Calculated properties

CuNa2KO2 [I4mm, No. 107], element: Cu by r2SCAN → main component Vzz of the copper EFG tensor -10.73 10²¹ V/m², EFG asymmetry parameter η at Cu 0.00, ⁶³Cu quadrupole coupling constant 57.09 MHz, quadrupole resonance frequency ν_NQR of ⁶³Cu 28.55 MHz
Cu2Ba3Si4 [P-62m, No. 189] by r²SCAN+rVV10 → main component Vzz of the copper EFG tensor 7.68 10²¹ V/m², EFG asymmetry parameter η at Cu 0.00, quadrupole resonance frequency ν_NQR of ⁶³Cu 20.42 MHz, ⁶³Cu quadrupole coupling constant 40.85 MHz
Cu2SrSi2 [I4/mmm, No. 139] by r²SCAN+rVV10 → main component Vzz of the copper EFG tensor -0.29 10²¹ V/m², EFG asymmetry parameter η at Cu 0.00, quadrupole resonance frequency ν_NQR of ⁶³Cu 0.77 MHz, ⁶³Cu quadrupole coupling constant 1.55 MHz
copper(I) chloride (CuCl) [I-4, No. 82] by r²SCAN+rVV10 → main component Vzz of the copper EFG tensor 5.42 10²¹ V/m², EFG asymmetry parameter η at Cu 0.20, quadrupole resonance frequency ν_NQR of ⁶³Cu 14.50 MHz, ⁶³Cu quadrupole coupling constant 28.81 MHz